SrGa2O4 (P2_1), in the SrAl2O4 lattice / HSE06 / calculated E_g (direct): 4.973 eV
zinc-blende GaN, (110)-plane biaxial strain: +2% / RS-DDH / calculated E_gap: 2.67 eV [experiment: unstrained GaN (zincblende, F-43m): band gap 3.3 eV (0 K)]
Ba4P2FBr (P2/m) / DD-r2SCANH / calculated E_gap: 2.21 eV
NbW2Si6 (C222) / PET-OMat-S (machine-learned potential) / K_0: 201 GPa